Compound  Space group  Case  Method  Remark  Heat of formation [eV per atom]  expt.
TaVP2  P4/mmm  -  PBEsol  not the ground state  -0.49  -
B1 In1 N2  #25  -  rev-vdW-DF2  -  -0.04  -
ZnIn2Se4 (zinc indium selenide)  #227  -  PBE  doubtful: it includes the strain energy of another functional's geometry  -0.53  -
indium gallium aluminum nitride (In2GaAlN4)  #156  -  MACE-MPA-0 (machine-learned potential)  -  -0.39  -
lithium silicide (LiSi2)  #164  -  PBE  -  0.05  -
Hf1 S2 Te1  -  isolated sheet  LDA  -  -1.22  -
lithium bismuth lead oxide (LiBiPb2O6)  #146  -  r²SCAN  doubtful: it includes the strain energy of another functional's geometry  -1.26  -
As2 In7 P5  #160  -  PBEsol  -  -0.20  -
S1 Se1 Sn1  -  isolated sheet  PBEsol  -  -0.36  -
chromium molybdenum oxide (CrMoO6)  #99  -  rSCAN  doubtful: it includes the strain energy of another functional's geometry  -1.78  -
Cd1 S2 Si1  #187  -  LDA  -  -0.27  -
Au2O3 (gold(III) oxide)  #43  -  PBE  -  0.01  formation enthalpy -3 kcal/mol